Q: What does DFT-HSE06 give for AlCuSeS (Cc, #9)?
A: The calculated band gap is 2.68 eV.

Q: What does DFT-r2SCAN give for Sr2BeP2 (Cmc21)?
A: The calculated band gap is 0.00 eV.